Formula & Space group & System & Method & Remark & Result \\
\hline
tetragonal Ta-Fe-Pt-Pd compound TaFePtPd & No. 119 & +2% (001) biaxial strain & EAM (force field) & doubtful: it relaxed to a cell whose proportions differ from the given one's by over 8% & lowest zone-center optical phonon frequency (negative if imaginary) 128.4 cm-1 \\
TiSi2-type titanium digermanide & - & -1% uniaxial strain parallel to [001] & HSE06 & - & lowest zone-center optical phonon frequency (negative if imaginary) 95.08 cm-1 \\
MgIr2Ga & P4/mmm & - & PET-OMAD-S (machine-learned potential) & - & lowest zone-center optical phonon frequency (negative if imaginary) 82.75 cm-1 \\
monoclinic gadolinium sodium indium sulfide (Gd3Na2InS6) & No. 12 & - & PBEsol & - & lowest zone-center optical phonon frequency (negative if imaginary) 66.98 cm-1 \\
α-O & C2/m & at 3 GPa & HSE06+D3(BJ) & - & lowest zone-center optical phonon frequency (negative if imaginary) 160.8 cm-1 \\
InGa3P3Sb & P3m1 & at 3 GPa & PBEsol+D3(BJ) & - & lowest zone-center optical phonon frequency (negative if imaginary) 33.34 cm-1 \\
half-Heusler HfIrSb & No. 216 & - & r2SCAN & - & lowest zone-center optical phonon frequency (negative if imaginary) 163.2 cm-1 \\
tetragonal tungsten nickel aluminum germanide (W2Ni4Al3Ge3) & No. 139 & - & PBEsol & - & lowest zone-center optical phonon frequency (negative if imaginary) -92.60 cm-1 \\
M-yttrium tantalate & No. 15 & at 1.5 GPa & PBEsol & - & lowest zone-center optical phonon frequency (negative if imaginary) 117.1 cm-1 \\
trigonal lithium barium selenide (Li2BaSe2) & No. 164 & - & PBEsol & - & lowest zone-center optical phonon frequency (negative if imaginary) 95.39 cm-1; average electronic part of the relative permittivity 5.096; average κ_L at 300 K 4.685 W/m-K; in-plane (⊥ c) lattice thermal conductivity at 300 K 4.551 W/m-K; κ_l,avg (300 K, no isotope scattering) 4.821 W/m-K; static refractive index n(0) averaged over directions 2.257 \\
hexagonal Nb-Au compound NbAu2 & No. 191 & - & r2SCAN & - & lowest zone-center optical phonon frequency (negative if imaginary) 57.96 cm-1 \\
rhombohedral cadmium zinc sulfide (CdZn6S7) & No. 160 & +3.6% [11-20]/[0001] shear strain & Stillinger-Weber (force field) & - & lowest zone-center optical phonon frequency (negative if imaginary) 31.82 cm-1 \\
cubic Ti-Zn-Sn compound Ti6ZnSn & No. 200 & - & PET-OMAD-S (machine-learned potential) & - & lowest zone-center optical phonon frequency (negative if imaginary) 115.0 cm-1 \\
Ca4BiTe2Br & I4/mmm & at 1.5 GPa & PBEsol0 & - & lowest zone-center optical phonon frequency (negative if imaginary) 51.35 cm-1 \\
orthorhombic silver scandium fluoride (Ag2ScF5) & No. 71 & at 6 GPa & r2SCAN+D3(BJ)-ATM & - & lowest zone-center optical phonon frequency (negative if imaginary) 75.85 cm-1; average electronic part of the relative permittivity 2.975; static refractive index n(0) averaged over directions 1.725 \\
β-gold monoselenide & No. 12 & +1.5% uniaxial strain parallel to [001] & optB88-vdW & - & lowest zone-center optical phonon frequency (negative if imaginary) 56.20 cm-1 \\
hexagonal Sr-Pt-Ga compound SrPt3Ga2 & No. 191 & - & PBEsol & - & lowest zone-center optical phonon frequency (negative if imaginary) 48.68 cm-1 \\
monoclinic Zr-Nb compound ZrNb4 & No. 12 & with the lattice vectors of TiNb4 & r2SCAN & - & lowest zone-center optical phonon frequency (negative if imaginary) 67.12 cm-1 \\
rhombohedral potassium cobalt selenide (KCoSe2) & No. 160 & - & PBEsol & - & lowest zone-center optical phonon frequency (negative if imaginary) 101.5 cm-1 \\
antifluorite lithium telluride & - & -1.5% equibiaxial strain in (001), other strain components zero & LC-ωPBE & - & lowest zone-center optical phonon frequency (negative if imaginary) 281.8 cm-1 \\
B2Al3As5 & I-4m2 & - & r2SCAN & - & lowest zone-center optical phonon frequency (negative if imaginary) 75.85 cm-1 \\
trigonal Hf3 N2 S2 Sc1 & No. 156 & - & SevenNet-0 (machine-learned potential) & - & lowest zone-center optical phonon frequency (negative if imaginary) 47.11 cm-1 \\
tetragonal Hf1 O8 Si2 Ti1 & No. 119 & - & PBEsol & - & lowest zone-center optical phonon frequency (negative if imaginary) 129.5 cm-1; average κ_L at 300 K 9.939 W/m-K; in-plane (⊥ c) lattice thermal conductivity at 300 K 10.01 W/m-K; lattice thermal conductivity κ_L along c at 300 K 9.797 W/m-K; κ_l,avg (300 K, no isotope scattering) 9.988 W/m-K \\
tetragonal Ti-Zn-Ga compound Ti3Zn2Ga & No. 123 & - & r2SCAN & - & lowest zone-center optical phonon frequency (negative if imaginary) 107.4 cm-1 \\